Calculated properties

When a hafnium-for-magnesium substitution (Hf_Mg) in B1 magnesium monoxide (q = +1, spin S = 1/2) is calculated with PBEsol (remark: the force constants are rough; sensitive to a small gap between the defect's levels), the on-site force constant of Hf (softest direction) is 23.0 eV/Å², the on-site force constant of Hf (intermediate direction) is 24.4 eV/Å² and the on-site force constant of Hf (stiffest direction) is 24.4 eV/Å².